Simulation summary

| Crystal | Symmetry | experiment | Method | Optical refractive index | Δn |
|---|---|---|---|---|---|
| marcasite-type OsP2 | - | - | r²SCAN, of the electrons alone | 4.021 | 0.463 |
| NaAlO2 | Pna21 | refractive index 1.566 (at 589 nm) | r²SCAN, of the electrons alone, at long wavelengths | 1.579 | 0.015 |
| ReVO6 | C2 | - | r²SCAN, of the electrons alone | 2.391 | 0.600 |
| OsPS | P21/c | - | r²SCAN, of the electrons alone | 3.892 | 0.151 |
| SnPtS | Pca21 | - | r²SCAN, of the electrons alone, at long wavelengths | 4.120 | 0.094 |
| Suzuki-type Li6MgBr8 | Fm-3m | - | r²SCAN, of the electrons alone, at long wavelengths | 1.780 | 0.000 |
| NaIOF4 | I4 | - | r²SCAN, of the electrons alone, at long wavelengths | 1.356 | 0.062 |
| Cu2BaGeS4 | I-42m | - | r²SCAN, of the electrons alone, at long wavelengths | 2.634 | 0.245 |